DFT results

crystal & system & functional & remark & result \\
\hline
exchange reaction C$_6$H$_5$NO$_2$ + [Ge(OH)$_5$]⁻ ⇌ H$_2$O + [Ge(C$_6$H$_4$NO$_2$)(OH)$_4$]⁻ in aq. solution & ligand, in any protonation state: picolinate & r2SCAN-D4/SMD//B3LYP-D4 with no outer waters & not checked against measurements, and ωB97M-V/SMD's mean absolute error on binding constants is 9.3 log units & log K value for the reaction at 25 °C 4.5 \\
the reaction N2H4* → 2 NH2* on Ru(0001) precovered with 5.9 C2H5 per nm² & 1.02 nm² cell & harmonic transition-state theory on rev-vdW-DF2 & this method missed its lab check on clean surfaces' barriers & log10 of the rate constant of the forward reaction in s⁻¹ at 200 °C 10.6; log10 of the rate constant of the forward reaction in s⁻¹ at 300 °C 11.1; log10 of the rate constant of the forward reaction in s⁻¹ at 400 °C 11.4; log10 of the reverse rate coefficient in s⁻¹ per surface site at 300 °C, for unit coverages of the reacting species -2.5 \\
amorphous In-Ga-Zn-O (In:Ga:Zn = 5:1:6) & In atom (bonded to 4 O; to 5 O without the defect; 2.41 Å from the defect) at an O vacancy holding one H (charge +1; as H on metal; the missing O was bonded to 3 In and 1 Zn; nearest metals Zn at 2.0 Å, In at 2.3 Å, In at 2.4 Å, In at 2.8 Å and In at 2.8 Å) & HSE06 on r2SCAN geometries & such values missed their lab check, which had only other elements; a learned potential made the glass & ¹¹⁵In quadrupolar coupling constant C_Q 295 MHz \\
adsorbate-free Mo(110) & band of the bend of NH bonded to C and two Mo (mixed with the bend of CH bonded to two C and two Mo; the highest in wavenumber of 3 such; one mode per cell) at the reacting site after the step aniline → NHPh* + H* (aniline dissociates at a bond to H), supercell cross-section 1.1 nm² & r2SCAN+rVV10 & such values missed their lab check in r2SCAN+rVV10; the product may have lower forms & harmonic vibrational frequency 1161 cm⁻¹ \\